r2SCAN+rVV10 predicts that the reaction Ru(tmm)(CO)3 → Ru(tmm)(CO)2* + CO* (Ru(tmm)(CO)3 = tricarbonyl(trimethylenemethane)ruthenium) at a full inhibitor layer of (dimethylamino)trimethylsilane (bound by SiMe3(NMe2) → SiC3H9* + C2H6N*; 1.2 per nm²), less one molecule per cell, on 0.50 ML O/W(110) in the (2×1) phase (3-fold hollow sites) (1.70 nm² supercell) (remark: not checked against measurements; other bonds change too) has a reaction energy (from the separated reactants to the adsorbed products) of -0.82 eV.
transition-state theory on rev-vdW-DF2//r2SCAN+rVV10 predicts that the reaction Ir(MeCp)(chd) → Ir(MeCp)* + chd (Ir(MeCp)(chd) = (1,3-cyclohexadiene)(methylcyclopentadienyl)iridium) on amorphous SiO2 with 4.1 OH per 100 Å² of surface (1.45 nm² supercell, gas pressure 10 Pa) (remark: this method missed its lab check on sticking probabilities; one patch of a glass that a learned potential made; the adsorbed product is no minimum; the products lie above the transition state; the slab has a lower form; with estimated vibrations) has a log10 of the net rate per site in s⁻¹, ignoring competing reactions (150 °C) of -32.5, a log10 of the net rate per site in s⁻¹, ignoring competing reactions (250 °C) of -25.5, a log10 of the net rate per site in s⁻¹, ignoring competing reactions (350 °C) of -20.8 and a log10 of the net rate per site in s⁻¹, ignoring competing reactions (450 °C) of -17.4.
r2SCAN+rVV10 predicts that the reaction Ru(EtCp)2 → C14H17Ru* + H* (by C-H scission; Ru(EtCp)2 = bis(ethylcyclopentadienyl)ruthenium) at a full inhibitor layer of p-toluidine (bound by toluidine → C7H8N* + ½ H2; 1.9 per nm²), less one molecule per cell, on clean Ru(0001) (1.57 nm² supercell) (remark: not checked against measurements) has a reaction energy (from the separated reactants to the adsorbed products) of -2.17 eV.
rev-vdW-DF2//r2SCAN+rVV10 gives the reaction [C3H4F3S]* + HfCl4 → Cl* + [C3H4F3S]HfCl3 at a full inhibitor layer of CF3C2H4SH (bound by CF3C2H4SH + OH* → C3H4SF3* + H2O; 3.3 per nm²), less one molecule per cell, on amorphous HfO2 with 6.7 OH per nm² (1.19 nm² cell) (remark: not checked against measurements; one patch of a glass that a learned potential made) a reaction energy (from the separated reactants to the separated products) of 0.57 eV.
rev-vdW-DF2//r2SCAN+rVV10 predicts that the reaction [C6H6N]* + ZrCp(NMe2)3 → NMe2* + [C6H6N]Zr(C5H5)(NMe2)2 (ZrCp(NMe2)3 = (cyclopentadienyl)tris(dimethylamido)zirconium) at a full inhibitor layer of aniline (bound by aniline → C6H6N* + ½ H2; 4.5 per nm²) on TiN (100), bare (1.78 nm² supercell) (remark: not checked against measurements; from a constrained structure, not a true saddle; its electronic state is in doubt) has an activation barrier (from the adsorbed state) of 5.86 eV.
transition-state theory on r2SCAN+rVV10 predicts that the reaction MoCl5 → MoCl4* + Cl* on clean Cu(110) (1.08 nm² supercell, gas pressure 10 Pa) (remark: this method missed its lab check on sticking probabilities; the saddle may be that of another motion) has a log10 of the net rate per site in s⁻¹, ignoring competing reactions (150 °C) of 4.2, a log10 of the net rate per site in s⁻¹, ignoring competing reactions (250 °C) of 4.1, a log10 of the net rate per site in s⁻¹, ignoring competing reactions (350 °C) of 4.1 and a log10 of the net rate per site in s⁻¹, ignoring competing reactions (450 °C) of 4.1.